CaLa2GeO6 (R-3) was studied in r²SCAN, where its electron density of states mass equals 11 m_e, its effective density of conduction states at 300 K equals 8.8e+20 per cm³, its distance to the next conduction band equals 0.02 eV, its hole mass equals 1.5 m_e, its hole density of states mass equals 3.5 m_e and its effective density of valence states at 300 K equals 1.7e+20 per cm³.
the calcium tantalum oxide Ca4Ta2O9 (P21/c) was studied in r2SCAN shifted to the HSE06 gap, where its refractive index at long wavelengths equals 1.96, its electronic permittivity equals 3.85, its refractive index at 589 nm equals 2.00, its birefringence at long wavelengths equals 0.032, its birefringence at 589 nm equals 0.035 and its Abbe number equals 38.
C9H8N2 (Pc) was studied in HSE06, where its calculated band gap equals 4.0 eV.
Cs2AgBr7 (I4/mmm) was studied in r2SCAN+rVV10, where its field gradient Vzz (Cs) equals 1.30 ×10²¹ V/m², its field gradient's asymmetry (Cs) equals 0.00, its quadrupole coupling size (Cs) equals 0.108 MHz, its highest NQR line (Cs) equals 0.023 MHz, its field gradient Vzz (Ag) equals -9.22 ×10²¹ V/m² and its field gradient's asymmetry (Ag) equals 0.00.